Task: estimate the PET-OMat-S (machine-learned potential) result for the (100) NiAgCu2 surface (No. 139) (5.6 Å film).
Answer: surface energy 1.5 J/m2

Task: estimate the HSE06 result for the (110) surface of Zr6N5 (C2/m) (9.3 Å film).
Answer: density of states within about 0.2 eV of the Fermi level 0.355 states/eV per atom

Q: What does r2SCAN-L give for KRb2Ag3O6 (P2/m)?
A: The volume is 17 Å³/atom.

Q: What does SOGGA give for P substituting for Se in W2SeTe3 (P-3m1) (1 in 8) (remark: doubtful: the moment doesn't fit the electron count, so bands are partly filled on this k-mesh)?
A: The net spin moment of the cell is 0.556 μB and the largest spin moment on one atom is 0.075 μB.

Task: estimate the rev-vdW-DF2 result for a P-for-N substitution in Y2InN (No. 166) (1 in 7).
Answer: density of states within about 0.4 eV of the Fermi level 0.549 states/eV per atom

Q: What does LDA give for Cl substituting for I in TlBr2I (P63/mmc) (1 in 8)?
A: The substitution energy is 0.1 eV.

Task: estimate the HSE12 result for the (11-20) surface of MgScIr2Ga2 (P-3m1) (8.7 Å film) (remark: doubtful).
Answer: density of states within about 0.2 eV of the Fermi level 0.290 states/eV per atom

Q: What does HSEsol give for a (0001) film of Y3Co2 (about 12 Å thick, with La for the outermost Y)?
A: The work function is 2.2 eV.

Task: estimate the r2SCAN result for Nb substituting for Zr in Zr3O (R-3c) (1 in 24).
Answer: density of states within about 0.4 eV of the Fermi level 0.555 states/eV per atom

Q: What does HSE06 give for the (10-10) Ba5Ca surface (No. 189) (19.1 Å film) (remark: doubtful: the cells may differ in a second way, such as a distortion that only some of them made, so their differences needn't come from the stated change)?
A: The work function is 2.3 eV.

Task: estimate the optB88-vdW result for Ca3Cd4 (No. 71).
Answer: volume 27 Å³/atom

Q: What does r2SCAN give for the (001) rock-salt chromium(III) nitride surface (6.1 Å film) (remark: not the ground state)?
A: The mean distance to the nearest neighbour is 2.086 Å, the distance between the film's outermost nuclei is 4.184 Å and the shortest distance between two atoms is 2.080 Å.